We ran HSE06 on r2SCAN geometries on an Rh atom inserted into amorphous As2Se3 (defect charge +2, EF at mid-gap, mean over cells (lowest-energy site in each)) (remark: not checked against measurements; a learned potential made the glass; the guest binds to a flaw of the glass in some cells; charge or spin leaves the guest in some cells) and found that its solution energy referenced to the isolated Rh atom is -4.35 eV. When the strontium-fluorine pair (Sr_{Hf}–F_{O}) in monoclinic HfO2 (space group P2_1/c, no. 14) (charge 0, spin 1/2, on the O site with 3 Hf at a mean 2.08 Å, about C1 symmetry, nucleus: Hf with 7 O at 1.97 to 2.32 Å, 2.1 Å from the atom with the most spin) is calculated with r2SCAN on HSE06 geometries (remark: this charge is never the stable one), the net spin within the atom's Voronoi cell is -0.011 electrons. When a shorted capacitor of monoclinic (P21/c) Hf0.5Zr0.5O2 (001) between RuAl(110) electrodes (8 cation planes thick, ordered alloy, clamped to the polar phase's lattice, twofold axis a along the polar phase's long axis, CsCl-type RuAl strained to fit the film, abrupt single-domain model) is calculated with HSE06 band edges on the r2SCAN+rVV10 line-up (remark: this method missed its lab check), the mean of the top- and bottom-electrode barrier heights for electrons is 1.67 eV and the hole injection barrier averaged over the top and bottom electrodes is 3.80 eV. When an O atom (bonded to 1 In, 2 Ga and 1 Zn; 3.19 Å from the defect) at an O vacancy with one H 3.9 Å away (charge -1; as H on metal; the missing O was bonded to 1 In, 2 Ga and 1 Zn; the metals nearest to the vacant site are Ga at 1.8 Å, In at 2.0 Å, In at 2.2 Å, Zn at 2.5 Å and In at 3.2 Å) in a-InGaZnO (In:Ga:Zn = 1:2:1) is calculated with r2SCAN meta-GGA (remark: not checked against measurements; a learned potential made the glass; the structure isn't a minimum in HSE06; metals trap two of the electrons, and in HSE06 such forms are almost never as stable as charge +1; without the cell's charged background, about 0.2 eV higher per unit of positive charge; with the core hole its sign may differ), the initial-state O 1s core-level binding energy shift relative to the O average in the defect-free film is 0.26 eV and the initial-state oxygen 1s core-electron binding energy minus that of the same atom without the defect is 0.04 eV. When the oxygen-boron pair (O_{N}–B_{Si}) in orthorhombic Si2N2O (space group Cmc2_1, no. 36) (charge +1, spin 1/2, about C1 symmetry, nucleus: Si with 1 O at 1.61 Å and 3 N at 1.70 to 1.84 Å, 1.84 Å from the atom with the most spin) is calculated with PBEsol on HSE06 geometries (remark: the isotropic part lacks core polarization), the ²⁹Si isotropic hf coupling (Axx + Ayy + Azz)/3 is 15.2 MHz and the ²⁹Si anisotropic hyperfine parameter b (with A∥ = a + 2b) is 0.15 MHz. We ran r2SCAN ΔSCF on HSE06 geometries on an Al atom (bonded to 3 O at 1.72 to 1.82 Å and 1 N at 1.90 Å; bonded to the added N; 0.6 Å into the amorphous InGaZn4O7 from the interface) at an O vacancy with added N (charge -1; 0.9 Å into the amorphous InGaZn4O7 from the interface) in a stack of a-Al2O3 on a-InGaZn4O7 (remark: atoms' shifts narrowly missed their lab check; one small model of the interface; the frozen core made Al's shifts 12% off in test molecules; includes this model's interface dipole) and found that its core-level shift (CLS) of Al 2p from its mean binding energy inside the pristine (defect-free) amorphous Al2O3 is -1.20 eV. When the scandium-fluorine pair (Sc_{Ga}–F_{N}) in GaN (charge +2, atom: F with 1 Sc at 2.09 Å and 3 Ga at 2.19 to 2.31 Å, part of the defect) is calculated with HSE06 ΔSCF on r2SCAN geometries (remark: such values missed their lab check, which had only other elements), the F 1s binding energy minus that of fluorine substituting for nitrogen in charge state +2 is 0.54 eV. We ran r2SCAN meta-GGA on an O atom (neighbours Zn at 1.86 Å (which has 3 O), Zn at 1.99 Å (4 O), Zn at 2.05 Å (4 O), Zn at 2.08 Å (5 O); 4.0 Å from the defect) at interstitial H (charge -1; as H on metal; nearest metals Zn at 1.6 Å, Zn at 1.7 Å, Zn at 3.1 Å, Zn at 3.5 Å and Ga at 3.5 Å) in amorphous Ga-Zn oxide (Ga:Zn = 1:5) (remark: such values missed their lab check; a learned potential made the glass; usually not the lowest form at this charge; includes a lasting rearrangement of the glass) and found that its ¹⁷O quadrupolar coupling constant C_Q is -2.79 MHz and its electric field gradient asymmetry parameter is 0.66. We ran DFT (PBEsol) on a lone B ad-atom on Pd(111) (remark: the same calculation in r2SCAN+rVV10 missed its lab check on barriers) and found that its Ed (hopping, easiest direction) is 0.393 eV. When the reaction CBr4(g) → CBr3* + Br* (dissociative adsorption; CBr3 goes to the In atom and Br to the As atom) at two bonded surface atoms (bare In and bare As) on InAs(110) surface without adsorbates (slab model with a 1.57 nm² lateral cell) is calculated with HSE06-D3(BJ)//r2SCAN+rVV10 (remark: not checked against measurements; other bonds change too), the E_rxn (product vs. separated reactants) is -1.03 eV. We ran RPBE//rev-vdW-DF2 on H2O adsorbed on Mo(321) with a precoverage of 1.2 C6H6 nm⁻² (slab area 1.67 × 10⁻¹⁴ cm² per cell) (remark: the same calculation in rev-vdW-DF2 missed its lab check on clean surfaces; the clean surface's cell may differ in width) and found that its E_ads − E_ads(clean surface), positive if weaker is -0.04 eV. When an H atom (neighbours Zn at 1.58 Å (which has 3 O); nearest O at 2.62 and 2.66 Å) at interstitial H (charge -1; as H on metal; nearest metals Zn at 1.6 Å, In at 2.6 Å, Zn at 2.7 Å, Ga at 3.1 Å and Zn at 3.1 Å) in a-InGaZnO (In:Ga:Zn = 5:1:6) is calculated with r2SCAN meta-GGA (remark: such values missed their lab check, which had only other elements; a learned potential made the glass; usually not the lowest form at this charge; includes a lasting rearrangement of the glass), the ²H quadrupolar coupling constant (C_Q) is 0.061 MHz and the electric field gradient asymmetry parameter is 0.14. When the oxygen-magnesium pair (O_{C}–Mg_{C}) in cubic diamond (C) (charge -1, spin 1/2, about Cs symmetry, nucleus: C with 4 C at 1.53 to 1.54 Å, 3.7 Å from the atom with the most spin, mean of 2 alike) is calculated with r2SCAN on HSE06 geometries, the net spin within the atom's Voronoi cell is 0.011 electrons. When the aqueous reaction [MoO(OH)4]⁻ + HF → [MoOF(OH)3(H2O)]⁻ is calculated with PBE0-D3(BJ)/SMD//B3LYP-D4 with 12 explicit outer waters (remark: not checked against measurements, and ωB97M-V/SMD's mean absolute error on binding constants is 2.5 log units), the logarithmic equilibrium constant log K at 25 °C is 1.4. When Al(N(CH3)2)2(dmap) adsorbed on Al/Cu-terminated η2-CuAl(001) (axes b < c < a) (dmap: 1-dimethylamino-2-propoxide) is calculated with detailed balance with unit sticking on r2SCAN+rVV10//rev-vdW-DF2 (remark: the same calculation in rev-vdW-DF2 missed its lab check on binding energies), the log₁₀ of the desorption rate coefficient in s⁻¹ at 200 °C is -16.7, the log₁₀ of the desorption rate coefficient in s⁻¹ at 300 °C is -9.9 and the log₁₀ of the desorption rate coefficient in s⁻¹ at 400 °C is -5.3. We ran r2SCAN+rVV10//rev-vdW-DF2 on nitrogen loss from adsorbed HfNCl (HfNCl* → HfCl* + N*) on the Hf/N-terminated HfN(100) slab (remark: this method puts whole depositions too far uphill) and found that its reaction energy with each species adsorbed separately is 2.80 eV.